First-principles data

Formula  System  Method  Remark  Mean interatomic distance of bonded Al–N pairs linking added atoms and substrate [angstrom]  Mean interatomic distance of bonded Al–Ti pairs linking added atoms and substrate [angstrom]  Mean interatomic distance of bonded Pt–Ti pairs linking added atoms and substrate [angstrom]
fluorite PtAl2(110) under a thin melt-quenched TiN layer  45×10¹⁸ atoms/m² layer, arithmetic mean of 2 samples, lateral supercell area 148 Å²  r2SCAN  a learned potential made the layer  2.02  2.96  2.96